| Crystal | Case | Method | Remark | Result |
|---|---|---|---|---|
| electron-impact ion-pair formation from gas-phase MoCl(CO) producing MoCl⁻ and CO⁺ | - | ωB97M-V//ωB97X-D3(BJ) | not checked against measurements; a ground state's spin is unsure | thermochemical reaction threshold ΔE(0 K) 14.43 eV |
| clean wurtzite ZnO(10-10) surface | reaction Zn* + 2 HCOOH(g) → Zn vacancy holding 2 H + Zn(HCOO)2(g) at a top Zn atom (originally bonded to 3 O), simulation cell with a 1.34 nm² cross-section parallel to the surface | rev-vdW-DF2//r²SCAN+rVV10 | r2SCAN+rVV10 missed its lab check on which materials etch | overall energy of reaction per atom etched -0.36 eV |
| surface reaction TiBr4(ads) + SiH3(ads) → TiBr3(ads) + SiH3Br(ads) on Si-terminated C54 TiSi2(111) | - | RPBE//rev-vdW-DF2 | - | activation energy Ea (reference: reactants adsorbed separately) 0.58 eV |
| CrB-type HfNi | r²SCAN geometry, a < c < b setting | r²SCAN + SOC + Boltzmann transport with a constant relaxation time | the same calculation in r2SCAN missed its lab check on Hall coefficients for a constant mean free path; a component's sign depends on the scattering that is assumed | ordinary Hall coefficient for B ∥ a and ωcτ ≪ 1 at 295 K (RH < 0 for electrons) -3.76 ×10⁻¹⁰ m³/C; ordinary low-field Hall coefficient RH for B ∥ b at 295 K (negative for electrons) 0.288 ×10⁻¹⁰ m³/C; RH (ordinary, B → 0, B ∥ c, T = 295 K, negative if electron-like) -2.84 ×10⁻¹⁰ m³/C; orientationally averaged weak-field ordinary Hall coefficient at 295 K -2.11 ×10⁻¹⁰ m³/C |